{"compound": "MoSSe", "system": "sheet, -1% biaxial strain in its plane", "method": "PBE0@PBE", "EA [eV]": 3.28}
{"compound": "Sn2S3Se", "system": "sheet", "method": "HSE", "EA [eV]": 5.07}
{"compound": "SnSSe", "system": "isolated sheet, under an in-plane biaxial strain of +1%", "method": "GGA-PBEsol", "EA [eV]": 5.38}
{"compound": "platinum disulfide (PtS2)", "system": "isolated sheet", "method": "r²SCAN", "EA [eV]": 4.60}
{"compound": "gallium telluride (GaTe)", "system": "isolated sheet, under an in-plane biaxial strain of +6%", "method": "GGA-PBEsol", "EA [eV]": 4.54}
{"compound": "GeSb2Se4", "system": "isolated sheet, uniaxial strain ε_yy = -1%, y in-plane and ⊥ shortest lattice vector", "method": "rev-vdW-DF2", "remark": "doubtful", "EA [eV]": 4.92}
{"compound": "BiInSe3", "system": "sheet, +0.75% biaxial strain in its plane", "method": "PBEsol+D3", "remark": "doubtful", "EA [eV]": 4.68}
{"compound": "titanium diselenide (TiSe2)", "system": "isolated sheet, in the SnSe2 lattice", "method": "r²SCAN", "EA [eV]": 5.47}
{"compound": "ordered W0.5Mo0.5O3", "system": "isolated sheet", "method": "GGA-PBEsol", "remark": "doubtful", "EA [eV]": 8.01}
{"compound": "SnS2", "system": "sheet, +3% biaxial strain in its plane", "method": "GGA-PBE", "EA [eV]": 5.38}
{"compound": "zirconium molybdate (ZrMo2O8)", "system": "isolated sheet, under an in-plane biaxial strain of +2%", "method": "DFT-LDA", "EA [eV]": 5.78}
{"compound": "Zr2SSe2Te", "system": "isolated sheet, under an in-plane biaxial strain of +2%", "method": "r²SCAN", "EA [eV]": 5.11}
{"compound": "Bi3SbSe6", "system": "isolated sheet, ε_yy = +2%, other strain components zero, y in-plane and ⊥ shortest lattice vector", "method": "rSCAN", "remark": "doubtful", "EA [eV]": 5.17}
{"compound": "molybdenum diselenide (MoSe2)", "system": "isolated sheet", "method": "GGA-PBEsol", "EA [eV]": 3.76}
{"compound": "HfSSe", "system": "isolated sheet", "method": "vdW-DF-C09", "remark": "doubtful", "EA [eV]": 5.05}
{"compound": "BSb", "system": "sheet", "method": "GGA-PBE", "EA [eV]": 4.15}